compound; space group; functional; calculated band gap [eV]
Sc8Zr3S13; No. 2; HSE; 0.00